Simulation summary

crystal, case, functional, remark, ν̃_harm [cm-1]
α-cristobalite SiO2(101) surface with 4.9 single silanol groups per nm², "band of the torsion of OH bonded to Si (one mode per cell) at the reacting site after the step O-H* + Hf(OiPr)4 → O-Hf(OiPr)3* + iPrOH, computational cell 1.6 nm² in area", rev-vdW-DF2, such values missed their lab check in r2SCAN+rVV10; the product may have lower forms, 800